Simulation summary

When the etch step (*Si)2SiBr2 + HBr(g) → (*Si)SiBr3 + *SiH (HBr breaking the Si-Si back bond; once the site has reacted with 1 HBr) on Si(111):Br with one Br per top Si (lateral cell area of 1.15 nm²) is calculated with RPBE//r2SCAN+rVV10 (remark: r2SCAN+rVV10 missed its lab check on barriers; a barrierless path may exist; a higher saddle may lie on the way; includes the strain of a crowded layer; other bonds change too; the saddle covers only a later part of the step; the saddle covers only part of the step), the Ea,rev is 1.59 eV.
When a Zn atom (bonded to 4 O; 2.59 Å from the defect) at interstitial H (charge -1; as a hydroxyl; nearest metals Zn at 2.1 Å, In at 2.4 Å, Zn at 2.5 Å, Zn at 2.6 Å and Zn at 2.9 Å) in In-Ga-Zn oxide (amorphous, 5:1:6 metal atomic ratio) is calculated with LAK on r2SCAN geometries (remark: such values missed their lab check; a learned potential made the glass; the structure isn't a minimum in HSE06; it may ionize in a larger cell; metals trap two of the electrons, and in HSE06 such forms are almost never as stable as charge +1; includes a lasting rearrangement of the glass), the C_Q(⁶⁷Zn) is -25.0 MHz.
When the gas-phase electron-impact dissociative ionization IrO₂Br₂ + e⁻ → Br⁺ + IrO₂Br + 2e⁻ is calculated with r2SCAN-D4//ωB97X-D3(BJ) (remark: not checked against measurements), the Eth (thermochemical, 0 K) is 13.10 eV.
We ran HSE06 ΔSCF on r2SCAN+rVV10 geometries on a C atom (in C10H10ClHf; bonded to H, 2 C and Hf; one of 10 alike) of the adsorbed product of the step O-H* + HfCp2Cl2 → O-Hf(C5H5)2Cl* + HCl on monoclinic HfO₂(-111) hydroxylated to 2.3 bridged and 2.3 terminal OH groups/nm² (surface coverage 0.76 nm⁻²) (remark: not checked against measurements; the product may have lower forms) and found that its core-level C 1s binding-energy shift (relative to C bonded to H, 2 C and Hf in gaseous HfCp2Cl2) is -0.61 eV.
We ran HSE06 on r2SCAN+rVV10 geometries on polar orthorhombic (Pca21) HfO₂ with Lu on 12.5% of the cation sites and Ta on 12.5% of the cation sites (no applied stress, one quasirandom Hf₂₄Lu₄Ta₄O₆₄ supercell, lowest-energy route found for polarity inversion of 32 f.u., path unconstrained) and found that its calculated band gap Eg (at the transition state) is 5.18 eV.
When the (121) twinning boundary in the MnP-type phase of NiSi is calculated with PBEsol + Landauer transport (remark: the same calculation in r2SCAN missed its lab check on pure metals' clean boundaries), the resistance–area product (RA) is 1.62 fΩ m², the 1 − T̄ (T̄ = mean electron transmission probability) is 49.4 % and the conductance per area from the Landauer formula is 0.3048 ×10¹⁵ S/m².
We ran HSE06 on r2SCAN geometries on a Ga atom (neighbours O at 1.86, 1.87, 1.92, 1.92 and 2.23 Å; nearest metal Ga at 2.99 Å; 4.56 Å from the defect) at an O vacancy (charge +1; the missing O was bonded to 3 Ga; nearest metals Ga at 1.9 Å, Ga at 2.2 Å, Ga at 2.3 Å, Ga at 3.3 Å and Ga at 3.4 Å) in amorphous Ga2O3 (remark: a learned potential made the glass; this form is never the stable one in HSE06) and found that its l = 0 component of the spin population in the atom's PAW augmentation sphere is 0.001 electrons, its p contribution to the atom's net spin in its projector augmented-wave (PAW) sphere is 0.000 electrons and its nd↑ − nd↓ in the atom's PAW sphere is 0.000 electrons.
We ran RPBE + defect scattering theory on an Ir-for-Co substitution (Ir_Co) in CoSi₂ (cobalt disilicide) (Fm-3m) (remark: not checked against measurements) and found that its residual resistivity increase per at.% of defects, dilute limit is 2.81 μΩ cm per at.%.
We ran HSE06-D3(BJ)//r2SCAN+rVV10 on the reaction Al(acac)2* + F* + Sn(acac)2(g) → Al(acac)3* + SnF(acac)(g) at a top Al atom (originally bonded to 5 F) on amorphous AlF₃ model (lateral cell area of 1.39 nm²) (remark: not checked against measurements; a state may be metastable; crowded by its periodic images; one site of one small amorphous model) and found that its energy change on ligand uptake is 0.43 eV.
We ran r2SCAN on an O vacancy complexed with a H interstitial (V_O–Hᵢ) in monoclinic zirconium dioxide (charge +1, at a 3-fold site of O, C1 symmetry, local vibrational mode: the highest of 2) (remark: the H fills the vacancy) and found that its H→D isotope shift of the defect's harmonic vibrational frequency is -371.9 cm⁻¹ and its harmonic H/D frequency ratio with the defect's H replaced by D is 1.393.
When Mn substituting for Cu at the (211) twin boundary in θ-CuAl2 (solute coverage 1.36 atoms/nm²) is calculated with RPBE (remark: not checked against measurements; may include another fault beside the boundary), the segregation energy relative to the equivalent site in bulk CuAl₂ (negative if bound), most stable site is -0.19 eV.
We ran HSE06 on r2SCAN geometries on vacancy-assisted Al migration in N₃Ta₄ (I4/mmm) (ordered compound, not a random alloy, X_Ta–V_Ta pair (X = migrating atom)) (remark: not checked against measurements; a hybrid on so coarse a k-mesh is unreliable in a metal; activation energies built on it missed their lab check) and found that its activation energy for migration within the (001) plane is 4.35 eV.
We ran r2SCAN on HSE06 geometries on an As-for-Al substitution (As_Al) in α-aluminum oxide (charge +1, spin 1/2, about C3 symmetry, nucleus: O with 4 Al at 1.86 to 1.98 Å, 4.17 Å from the atom with the most spin, mean of 3 alike) (remark: this charge is never the stable one; in a test radical the isotropic part was over 25% off the all-electron value) and found that its isotropic ¹⁷O hyperfine constant A_iso is -4.98 MHz and its A_dip(¹⁷O) (A∥ = A_iso + 2A_dip) is -1.18 MHz.
When C substituting for Ga at the (111) coherent twin boundary in GaAs (gallium(III) arsenide) (F-43m) (rotational twin, q = +1, referenced to the corresponding bulk site on the polar fault's low-energy side) is calculated with HSE06 on r2SCAN geometries (VASP) (remark: not checked against measurements; uncertain by about 0.005 eV from the potential step across the fault), the site energy E_site in hexagonal (ABA) stacking at a distance of 1.2 Å from the central plane of the fault in the anion-face direction is 0.026 eV and the site energy at 2.0 Å from the fault center toward the cation face (cubic stacking) is -0.037 eV.
When an O atom (bonded to 1 In and 2 Ga; 1.32 Å from the defect) at interstitial H (charge -1; as a hydroxyl; nearest metals Ga at 2.5 Å, Ga at 2.5 Å, In at 2.5 Å, In at 2.6 Å and In at 2.7 Å) in amorphous In-Ga-O with In:Ga = 3:1 is calculated with r2SCAN (remark: not checked against measurements; a learned potential made the glass; metals trap two of the electrons, and in HSE06 such forms are almost never as stable as charge +1; without the cell's charged background, about 0.2 eV higher per unit of positive charge; with the core hole its sign may differ), the initial-state chemical shift of the O 1s binding energy from its mean in the defect-free film is -0.03 eV and the O 1s binding energy shift in the initial-state approximation, relative to the same atom without the defect is -0.39 eV.
When a neutral Pb atom on Si's site in H-covered Si(001)-2×1, strained by −3.0% in its plane (2.22 nm² cell) is calculated with RPBE//r2SCAN+rVV10 (remark: r2SCAN+rVV10 missed its lab check), the segregation energy from the ninth atomic layer to the top atomic layer (negative if favourable) is -0.35 eV, the segregation energy from the ninth atomic layer to the second atomic layer (negative if favourable) is -0.29 eV, the segregation energy from the ninth atomic layer to the third atomic layer (between the dimer rows) (negative if favourable) is -0.28 eV, the segregation energy from the ninth atomic layer to the third atomic layer (under a dimer row) (negative if favourable) is -0.03 eV, the segregation energy from the ninth atomic layer to the fourth atomic layer (between the dimer rows) (negative if favourable) is -0.26 eV and the segregation energy from the ninth atomic layer to the fourth atomic layer (under a dimer row) (negative if favourable) is 0.15 eV.
When CH3F adsorbed on bare W(110) (coverage 0.88 per nm², intact) is calculated with vdW-DF2 (remark: the same calculation in r2SCAN+rVV10 missed its lab check), the electronic adsorption energy ΔE_ads, exothermic negative is -0.29 eV.
When bis(cyclopentadienyl)ruthenium adsorbed on clean NiAl(110) surface (lateral cell area: 0.92 nm²) is calculated with transition-state theory on optB88-vdW//r2SCAN+rVV10 (remark: not checked against measurements), the Arrhenius E_des for intact molecular desorption at 250 °C is 0.62 eV, the log10(k_des/s⁻¹) for molecular desorption at 150 °C is 8.6, the log10(k_des/s⁻¹) for molecular desorption at 250 °C is 10.1, the log10(k_des/s⁻¹) for molecular desorption at 350 °C is 11.0 and the log10(k_des/s⁻¹) for molecular desorption at 450 °C is 11.7.
When an O atom (bonded to 3 Ga at 1.88 to 1.90 Å) in In-Ga-Zn oxide (amorphous, 1:3:2 metal atomic ratio) (pristine structure from quench run 1) is calculated with LAK on r2SCAN geometries (remark: such values missed their lab check; a learned potential made the glass), the ¹⁷O QCC (C_Q) is 6.05 MHz.
When the etch step (*O)2ZrF2 + H2O(g) → (*O)ZrF2(OH)···*OH (H2O adding across the Zr-O back bond; once the site has reacted with 1 HF; Zr in place of the reacting Si atom; the site also has a dative bond to *OH) on hydroxylated (101) face of α-cristobalite (SiO₂) bearing 4.9 Q³ silanols per nm² (periodic slab with a lateral area of 1.63 nm²) is calculated with transition-state theory on rev-vdW-DF2//r2SCAN+rVV10 (remark: r2SCAN+rVV10 missed its lab check on barriers), the log10 of the rate of passage through the TS in s⁻¹ per free site from the gas-phase reactant at 1 Torr and 250 °C is 3.6, the log10 of the rate of passage through the TS in s⁻¹ per free site from the gas-phase reactant at 1 Torr and 600 °C is 3.2, the decadic logarithm of the barrier-crossing rate constant in s⁻¹ from the adsorbed state at 25 °C is 2.0, the decadic logarithm of the barrier-crossing rate constant in s⁻¹ from the adsorbed state at 250 °C is 6.5 and the decadic logarithm of the barrier-crossing rate constant in s⁻¹ from the adsorbed state at 600 °C is 8.9.
We ran r2SCAN + a Boltzmann size-effect model on Al3Ir (P63/mmc) ((0001) top surface, current in that plane and perpendicular to [11-20], single crystal with fully diffuse surfaces) (remark: not checked against measurements; its bulk resistivity comes from a calculation that missed its lab check; the lattice has imaginary phonons at 295 K in one or more functionals) and found that its square-wire resistivity at 295 K and 5 nm linewidth is 114 μΩ cm, its square-wire resistivity at 295 K and 10 nm linewidth is 70.0 μΩ cm and its square-wire resistivity at 295 K and 20 nm linewidth is 46.7 μΩ cm.
We ran r2SCAN+rVV10//rev-vdW-DF2 on breakdown of SiHOH already adsorbed on ruthenium (0001) into OH* and SiH* (remark: the same calculation in rev-vdW-DF2 missed its lab check; a bond is so stretched that an adsorbate may be little more than its pieces; the barrier may be far too high, as the path may not begin at the reactant's lowest pose) and found that its energy barrier for the surface reaction from the adsorbed initial state is 1.48 eV.
We ran PBEsol ΔSCF on r2SCAN+rVV10 geometries on an O atom (in C6H15O3Si; bonded to C and Si, and to Zn of the surface) of reacted Si(OEt)4 (split into C6H15O3Si (on O and Zn) and C2H5O (on Zn)) on bare amorphous InGaZnO₄ substrate (surface coverage 0.86 nm⁻²) (remark: not checked against measurements; one small patch, and a learned potential made the glass; other products may be lower) and found that its O 1s CLS (ref. O bonded to C and Si in Si(OEt)4 gas) is 0.83 eV.
We ran r2SCAN on an ordered alloy with Mn on 1 of 8 Al sites in AlN (P63mc) (wurtzite structure, neutral Al7MnN8 cell of symmetry P3m1, in tension along [0001], other stresses relaxed) and found that its volumetric strain at a tensile strain of 1% is 0.5 %, its volumetric strain at a tensile strain of 2.5% is 1.4 %, its volumetric strain at a tensile strain of 5% is 2.5 %, its volumetric strain at a tensile strain of 7.5% is 4.1 %, its volumetric strain at a tensile strain of 10% is 6.1 % and its volumetric strain at a tensile strain of 12.5% is 8.1 %.
When the gas-phase reaction ZnEt2(SMe2) → ZnEt2 + Me2S is calculated with ωB97M-V//PBE0-D3(BJ) (remark: not checked against measurements), the bond-breaking enthalpy at 298 K is 28.9 kJ mol⁻¹, the Gibbs free energy of reaction at 298 K and 1 bar is -19 kJ mol⁻¹, the Gibbs free energy of reaction at 500 K and 1 bar is -54 kJ mol⁻¹ and the Gibbs free energy of reaction at 700 K and 1 bar is -88 kJ mol⁻¹.
When CH₃CO on the (111) surface of platinum is calculated with rev-vdW-DF2, the net QTAIM charge on the adsorbate is -0.02 e, the work function shift on adsorption at 1 adsorbate per 1.29 nm² is -0.57 eV and the highest unscaled harmonic adsorbate frequency ω_max is 3046 cm⁻¹.
We ran r2SCAN on a substitutional Cr dopant (Cr_Ge) in Ge (germanium) (spin-polarized, total moment 3 μB at charge state -1 and 4 μB at charge state -2) (remark: the carrier changes its orbital on the way; one charge would lose its carrier to a band; this level is far from its measurements; from an extrapolated curve; such barriers missed their lab check, and real ones can be far lower) and found that its classical activation energy for electron capture at charge -1, from the CC diagram is 0.93 eV.
When the isolated neutral Co–Sr diatomic system (unrestricted formalism, lowest electronic state obtained) is calculated with scalar-relativistic r2SCAN, the excess of α over β electrons at an interatomic distance of 0.7 Å is 1, the excess of α over β electrons at an interatomic distance of 0.8 Å is 1, the excess of α over β electrons at an interatomic distance of 0.9 Å is 1, the excess of α over β electrons at an interatomic distance of 1 Å is 1, the excess of α over β electrons at an interatomic distance of 1.1 Å is 1 and the excess of α over β electrons at an interatomic distance of 1.2 Å is 1.
When Al at the Σ19 (116)[1-10] symmetric tilt grain boundary in bcc Mo (area per solute atom of 0.61 nm²) is calculated with r2SCAN (remark: not checked against measurements), the solute segregation energy at the as-cleaved fracture surface, no redistribution to more stable sites, relative to a substitutional site in bulk Mo (negative means attraction to the surface) is -1.18 eV.
We ran rev-vdW-DF2//r2SCAN+rVV10 on the reaction OH* + BuSH → SBu* + H2O (BuSH = butanethiol) on native copper oxide modeled as Cu₂O(100) with 5.6 bridging OH nm⁻² (lateral cell area: 1.43 nm²) (remark: not checked against measurements; the gaseous product is hardly bound there) and found that its reaction energy from the separated reactants to the adsorbed products is -0.59 eV.
We ran HSE06 on Br_N defect in a freestanding h-BN monolayer (remark: such values missed their lab check) and found that its (+/2+) charge transition level above the VBM is -0.35 eV, its position of the +2/+1 defect transition level relative to E_vac is -6.91 eV, its (0/+) charge transition level above the VBM is 0.15 eV, its position of the +1/0 defect transition level relative to E_vac is -6.42 eV, its (-/0) charge transition level above the VBM is 5.34 eV and its position of the 0/-1 defect transition level relative to E_vac is -1.23 eV.
When cyclo[CH2CH2CH2CHCH] adsorbed on Si-terminated ZrSi2(021) (axes c < a < b) is calculated with optB88-vdW//rev-vdW-DF2 (remark: the same calculation in rev-vdW-DF2 missed its lab check on binding energies), the ΔG_ads (harmonic approximation, 200 °C, 10 Pa) is 0.08 eV, the ΔG_ads (harmonic approximation, 300 °C, 10 Pa) is 0.37 eV and the ΔG_ads (harmonic approximation, 400 °C, 10 Pa) is 0.65 eV.